{"formula": "Hf2Ti4In2C", "sg": "I4/mmm, No. 139", "xc": "PBEsol", "remark": "without LO-TO splitting", "highest optical phonon frequency at Γ [cm-1]": 596}
{"formula": "NbPdGa", "sg": "I4mm, No. 107", "xc": "PBEsol", "remark": "without LO-TO splitting", "highest optical phonon frequency at Γ [cm-1]": 245}
{"formula": "V3Mo", "sg": "Cmcm, No. 63", "xc": "PBEsol", "remark": "without LO-TO splitting", "highest optical phonon frequency at Γ [cm-1]": 294}
{"formula": "Co4Pt", "sg": "I4/m, No. 87", "xc": "PBEsol", "remark": "without LO-TO splitting", "highest optical phonon frequency at Γ [cm-1]": 253}
{"formula": "yttrium tantalate", "sg": "I41md, No. 109", "xc": "SevenNet-0 (machine-learned potential)", "remark": "without LO-TO splitting", "highest optical phonon frequency at Γ [cm-1]": 777, "lab value": "YTaO4 (M fergusonite (monoclinic)): highest zone-centre phonon = 825 cm⁻¹ (Raman-active modes only, Raman spectroscopy)"}
{"formula": "Nb2W3Mo6", "sg": "C2/m", "xc": "PET-OMAD-S (machine-learned potential)", "remark": "without LO-TO splitting", "highest optical phonon frequency at Γ [cm-1]": 247}
{"formula": "LaPdGa2Si", "sg": "Imm2, No. 44", "xc": "PET-MAD-S 1.6 (machine-learned potential)", "remark": "without LO-TO splitting", "highest optical phonon frequency at Γ [cm-1]": 305}
{"formula": "Au3AgCu2", "sg": "P4/mmm, No. 123", "xc": "PET-OMat-S (machine-learned potential)", "remark": "without LO-TO splitting", "highest optical phonon frequency at Γ [cm-1]": 184}
{"formula": "CsK2OsO4", "sg": "I-4m2", "xc": "MACE-MPA-0 (machine-learned potential)", "remark": "without LO-TO splitting", "highest optical phonon frequency at Γ [cm-1]": 753}
{"formula": "HfTiBi", "sg": "Pnma, No. 62", "xc": "PBEsol", "remark": "without LO-TO splitting", "highest optical phonon frequency at Γ [cm-1]": 285}
{"formula": "Rb2AgCoCl6", "sg": "P-3m1", "xc": "WC", "remark": "without LO-TO splitting", "highest optical phonon frequency at Γ [cm-1]": 340}
{"formula": "Ti3Co2", "sg": "P4/mmm, No. 123", "xc": "MEAM (force field)", "remark": "without LO-TO splitting", "highest optical phonon frequency at Γ [cm-1]": 360}
{"formula": "LaNiGe", "sg": "P4/nmm, No. 129", "xc": "MACE-MPA-0 (machine-learned potential)", "remark": "without LO-TO splitting", "highest optical phonon frequency at Γ [cm-1]": 167}
{"formula": "Mn4NiAuN2", "sg": "P-6m2, No. 187", "xc": "SevenNet-0 (machine-learned potential)", "remark": "without LO-TO splitting", "highest optical phonon frequency at Γ [cm-1]": 358}
{"formula": "Zn2Ga2Al3", "sg": "C2/m, No. 12", "xc": "PBEsol", "remark": "without LO-TO splitting", "highest optical phonon frequency at Γ [cm-1]": 281}
{"formula": "SrNi2F6", "sg": "P-31m", "xc": "PBEsol", "remark": "without LO-TO splitting", "highest optical phonon frequency at Γ [cm-1]": 456}
{"formula": "Fe6CoPd5", "sg": "Immm, No. 71", "xc": "EAM (force field)", "remark": "without LO-TO splitting", "highest optical phonon frequency at Γ [cm-1]": 249}
{"formula": "MgHf4N5", "sg": "I4/m, No. 87", "xc": "PBEsol", "remark": "without LO-TO splitting", "highest optical phonon frequency at Γ [cm-1]": 565}
{"formula": "CaRhBi", "sg": "Pnma, No. 62", "xc": "PET-OMAD-S (machine-learned potential)", "remark": "without LO-TO splitting", "highest optical phonon frequency at Γ [cm-1]": 189}
{"formula": "HfVO4", "sg": "Pmmm, No. 47", "xc": "MACE-MPA-0 (machine-learned potential)", "remark": "without LO-TO splitting", "highest optical phonon frequency at Γ [cm-1]": 807}
{"formula": "Hf4SnC2Se", "sg": "P-6m2, No. 187", "xc": "PET-OMat-S (machine-learned potential)", "remark": "without LO-TO splitting", "highest optical phonon frequency at Γ [cm-1]": 578}
{"formula": "ZrPtPd2", "sg": "Cmcm, No. 63", "xc": "EAM (force field)", "remark": "without LO-TO splitting", "highest optical phonon frequency at Γ [cm-1]": 205}
{"formula": "Cr5Al", "sg": "Cmmm, No. 65", "xc": "SevenNet-l3i5 (machine-learned potential)", "remark": "without LO-TO splitting", "highest optical phonon frequency at Γ [cm-1]": 369}
{"formula": "Zr2AgIn", "sg": "P4/mmm", "xc": "PBEsol", "remark": "without LO-TO splitting", "highest optical phonon frequency at Γ [cm-1]": 186}
{"formula": "TaS2H", "sg": "R3m", "xc": "rev-vdW-DF2", "remark": "without LO-TO splitting", "highest optical phonon frequency at Γ [cm-1]": 1474}
{"formula": "Sr3PtGa3Ge2", "sg": "P-62m, No. 189", "xc": "PBEsol", "remark": "without LO-TO splitting", "highest optical phonon frequency at Γ [cm-1]": 187}
{"formula": "Mn5FeCo6", "sg": "Cmmm", "xc": "PET-OMat-S (machine-learned potential)", "remark": "without LO-TO splitting", "highest optical phonon frequency at Γ [cm-1]": 302}
{"formula": "MgLaZn2In", "sg": "I-4m2, No. 119", "xc": "PBEsol", "remark": "without LO-TO splitting", "highest optical phonon frequency at Γ [cm-1]": 239}
{"formula": "TiVCoAl", "sg": "F-43m", "xc": "MACE-MPA-0+D3(BJ) (machine-learned potential)", "remark": "without LO-TO splitting", "highest optical phonon frequency at Γ [cm-1]": 360}
{"formula": "Nb2RhS6", "sg": "C2/m, No. 12", "xc": "rVV10", "remark": "without LO-TO splitting", "highest optical phonon frequency at Γ [cm-1]": 372}
{"formula": "Ir3Zn", "sg": "P-6m2, No. 187", "xc": "PBEsol", "remark": "without LO-TO splitting", "highest optical phonon frequency at Γ [cm-1]": 241}
{"formula": "Zr2TiC2", "sg": "C2/m, No. 12", "xc": "PBEsol", "remark": "without LO-TO splitting", "highest optical phonon frequency at Γ [cm-1]": 623}